First-principles data

DFT-r2SCAN gives YNi3Sn2 (P-62m, #189) an imaginary part of the interband dielectric function at 3 eV of 9.7 and an imaginary part of the interband dielectric function at 5 eV of 9.4.

DFT-r2SCAN predicts that Mg4Rh3Zn (I4/mmm, #139) has an imaginary part of the interband dielectric function at 3 eV of 8.4 and an imaginary part of the interband dielectric function at 5 eV of 4.6.

DFT-r2SCAN predicts that TaNb2Sn (P4_2/mmc, #131) has an imaginary part of the interband dielectric function at 3 eV of 20 and an imaginary part of the interband dielectric function at 5 eV of 10.

DFT-r2SCAN predicts that Cu2Zn3 (Fdd2) has an imaginary part of the interband dielectric function at 3 eV of 14 and an imaginary part of the interband dielectric function at 5 eV of 4.8.

DFT-r2SCAN gives hexagonal zirconium monophosphide (P6_3/mmc, #194) an imaginary part of the interband dielectric function at 0.5 eV of 47, an imaginary part of the interband dielectric function at 0.75 eV of 39, an imaginary part of the interband dielectric function at 1 eV of 33, an imaginary part of the interband dielectric function at 1.25 eV of 30, an imaginary part of the interband dielectric function at 1.5 eV of 25 and an imaginary part of the interband dielectric function at 2 eV of 19.

DFT-r2SCAN gives Ti2PdC (R-3m, #166) an imaginary part of the interband dielectric function at 3 eV of 15 and an imaginary part of the interband dielectric function at 5 eV of 13.

DFT-r2SCAN predicts that AcIrBeN (P4/nmm) has an imaginary part of the interband dielectric function at 0.5 eV of 29, an imaginary part of the interband dielectric function at 0.75 eV of 17, an imaginary part of the interband dielectric function at 1 eV of 13, an imaginary part of the interband dielectric function at 1.25 eV of 13, an imaginary part of the interband dielectric function at 1.5 eV of 11 and an imaginary part of the interband dielectric function at 2 eV of 9.6.

DFT-r2SCAN predicts that Ti6BP2 (P-62m) has an imaginary part of the interband dielectric function at 0.5 eV of 47, an imaginary part of the interband dielectric function at 0.75 eV of 41, an imaginary part of the interband dielectric function at 1 eV of 38, an imaginary part of the interband dielectric function at 1.25 eV of 36, an imaginary part of the interband dielectric function at 1.5 eV of 33 and an imaginary part of the interband dielectric function at 2 eV of 24.

DFT-r2SCAN predicts that ZrTi2Ga (P2/m, #10) has an imaginary part of the interband dielectric function at 0.5 eV of 57, an imaginary part of the interband dielectric function at 0.75 eV of 57, an imaginary part of the interband dielectric function at 1 eV of 38, an imaginary part of the interband dielectric function at 1.25 eV of 32, an imaginary part of the interband dielectric function at 1.5 eV of 25 and an imaginary part of the interband dielectric function at 2 eV of 23.

DFT-r2SCAN gives PdPtZn2 (Fm-3m, #225) an imaginary part of the interband dielectric function at 0.5 eV of 63, an imaginary part of the interband dielectric function at 0.75 eV of 30, an imaginary part of the interband dielectric function at 1 eV of 13, an imaginary part of the interband dielectric function at 1.25 eV of 8.9, an imaginary part of the interband dielectric function at 1.5 eV of 8.4 and an imaginary part of the interband dielectric function at 2 eV of 9.9.

DFT-r2SCAN predicts that Sc4CoGa12 (Im-3m, #229) has an imaginary part of the interband dielectric function at 3 eV of 21 and an imaginary part of the interband dielectric function at 5 eV of 11.

DFT-r2SCAN gives Pd6Au5Ge (Immm, #71) an imaginary part of the interband dielectric function at 0.5 eV of 56, an imaginary part of the interband dielectric function at 0.75 eV of 34, an imaginary part of the interband dielectric function at 1 eV of 37, an imaginary part of the interband dielectric function at 1.25 eV of 34, an imaginary part of the interband dielectric function at 1.5 eV of 28 and an imaginary part of the interband dielectric function at 2 eV of 17.

DFT-r2SCAN gives Hf2ZnC (R-3m) an imaginary part of the interband dielectric function at 0.5 eV of 13, an imaginary part of the interband dielectric function at 0.75 eV of 17, an imaginary part of the interband dielectric function at 1 eV of 25, an imaginary part of the interband dielectric function at 1.25 eV of 29, an imaginary part of the interband dielectric function at 1.5 eV of 33 and an imaginary part of the interband dielectric function at 2 eV of 11.

DFT-r2SCAN gives ScMgZr (P4/nmm, #129) an imaginary part of the interband dielectric function at 3 eV of 15 and an imaginary part of the interband dielectric function at 5 eV of 5.0.

DFT-r2SCAN predicts that Ca2Pd3Sn2 (R3m, #160) has an imaginary part of the interband dielectric function at 3 eV of 7.2 and an imaginary part of the interband dielectric function at 5 eV of 6.9.

DFT-r2SCAN predicts that Mg2NbB6 (P6/mmm, #191) has an imaginary part of the interband dielectric function at 0.5 eV of 40, an imaginary part of the interband dielectric function at 0.75 eV of 9.4, an imaginary part of the interband dielectric function at 1 eV of 3.5, an imaginary part of the interband dielectric function at 1.25 eV of 1.7, an imaginary part of the interband dielectric function at 1.5 eV of 1.5 and an imaginary part of the interband dielectric function at 2 eV of 3.9.

DFT-r2SCAN gives Mg2Ir2Zn3 (C2/m, #12) an imaginary part of the interband dielectric function at 0.5 eV of 51, an imaginary part of the interband dielectric function at 0.75 eV of 47, an imaginary part of the interband dielectric function at 1 eV of 38, an imaginary part of the interband dielectric function at 1.25 eV of 33, an imaginary part of the interband dielectric function at 1.5 eV of 26 and an imaginary part of the interband dielectric function at 2 eV of 17.

DFT-r2SCAN predicts that HfRhIrIn (I-4m2, #119) has an imaginary part of the interband dielectric function at 0.5 eV of 19, an imaginary part of the interband dielectric function at 0.75 eV of 14, an imaginary part of the interband dielectric function at 1 eV of 15, an imaginary part of the interband dielectric function at 1.25 eV of 14, an imaginary part of the interband dielectric function at 1.5 eV of 15 and an imaginary part of the interband dielectric function at 2 eV of 20.

DFT-r2SCAN predicts that Nb8PdSi2Sb4 (I-42m, #121) has an imaginary part of the interband dielectric function at 3 eV of 16 and an imaginary part of the interband dielectric function at 5 eV of 12.

DFT-r2SCAN predicts that Ni4Ir2GaSi (P-4m2, #115) has an imaginary part of the interband dielectric function at 0.5 eV of 50, an imaginary part of the interband dielectric function at 0.75 eV of 38, an imaginary part of the interband dielectric function at 1 eV of 38, an imaginary part of the interband dielectric function at 1.25 eV of 37, an imaginary part of the interband dielectric function at 1.5 eV of 32 and an imaginary part of the interband dielectric function at 2 eV of 27.

DFT-r2SCAN predicts that DyOsB4 (Pbam, #55) has an imaginary part of the interband dielectric function at 0.5 eV of 34, an imaginary part of the interband dielectric function at 0.75 eV of 23, an imaginary part of the interband dielectric function at 1 eV of 18, an imaginary part of the interband dielectric function at 1.25 eV of 17, an imaginary part of the interband dielectric function at 1.5 eV of 14 and an imaginary part of the interband dielectric function at 2 eV of 11.

DFT-r2SCAN gives Sc6Ru5Cu (Immm, #71) an imaginary part of the interband dielectric function at 0.5 eV of 59, an imaginary part of the interband dielectric function at 0.75 eV of 30, an imaginary part of the interband dielectric function at 1 eV of 27, an imaginary part of the interband dielectric function at 1.25 eV of 19, an imaginary part of the interband dielectric function at 1.5 eV of 13 and an imaginary part of the interband dielectric function at 2 eV of 13.

DFT-r2SCAN predicts that YPt8Sb2 (C2/m, #12) has an imaginary part of the interband dielectric function at 0.5 eV of 82, an imaginary part of the interband dielectric function at 0.75 eV of 59, an imaginary part of the interband dielectric function at 1 eV of 44, an imaginary part of the interband dielectric function at 1.25 eV of 38, an imaginary part of the interband dielectric function at 1.5 eV of 29 and an imaginary part of the interband dielectric function at 2 eV of 19.

DFT-r2SCAN predicts that Zr3Ru4In (R-3m) has an imaginary part of the interband dielectric function at 3 eV of 21 and an imaginary part of the interband dielectric function at 5 eV of 14.

DFT-r2SCAN gives LaRh2Sn2 (I4/mmm, #139) an imaginary part of the interband dielectric function at 3 eV of 9.4 and an imaginary part of the interband dielectric function at 5 eV of 7.7.

DFT-r2SCAN gives TaVNiIr (Pmmm, #47) an imaginary part of the interband dielectric function at 3 eV of 21 and an imaginary part of the interband dielectric function at 5 eV of 14.

DFT-r2SCAN gives TbPtGe (Pnma, #62) an imaginary part of the interband dielectric function at 0.5 eV of 28, an imaginary part of the interband dielectric function at 0.75 eV of 25, an imaginary part of the interband dielectric function at 1 eV of 20, an imaginary part of the interband dielectric function at 1.25 eV of 16, an imaginary part of the interband dielectric function at 1.5 eV of 18 and an imaginary part of the interband dielectric function at 2 eV of 14.

DFT-r2SCAN gives Li(O2)4 (R-3m, #166) an imaginary part of the interband dielectric function at 0.5 eV of 14, an imaginary part of the interband dielectric function at 0.75 eV of 7.7, an imaginary part of the interband dielectric function at 1 eV of 3.3, an imaginary part of the interband dielectric function at 1.25 eV of 0.83, an imaginary part of the interband dielectric function at 1.5 eV of 0.09 and an imaginary part of the interband dielectric function at 2 eV of 0.01.

r2SCAN+rVV10 predicts that LaYAsS (R3m) has an imaginary part of the interband dielectric function at 0.5 eV of 7.6, an imaginary part of the interband dielectric function at 0.75 eV of 1.8, an imaginary part of the interband dielectric function at 1 eV of 0.78, an imaginary part of the interband dielectric function at 1.25 eV of 0.46, an imaginary part of the interband dielectric function at 1.5 eV of 0.38 and an imaginary part of the interband dielectric function at 2 eV of 1.2.

DFT-r2SCAN predicts that Ba2CuAl (Amm2) has an imaginary part of the interband dielectric function at 3 eV of 8.4 and an imaginary part of the interband dielectric function at 5 eV of 2.8.

DFT-r2SCAN gives NiRh2Zn8 (Immm) an imaginary part of the interband dielectric function at 3 eV of 10 and an imaginary part of the interband dielectric function at 5 eV of 8.3.

DFT-r2SCAN gives Y6GeC2S3 (C2/m, #12) an imaginary part of the interband dielectric function at 0.5 eV of 6.7, an imaginary part of the interband dielectric function at 0.75 eV of 10, an imaginary part of the interband dielectric function at 1 eV of 9.4, an imaginary part of the interband dielectric function at 1.25 eV of 8.5, an imaginary part of the interband dielectric function at 1.5 eV of 8.6 and an imaginary part of the interband dielectric function at 2 eV of 8.2.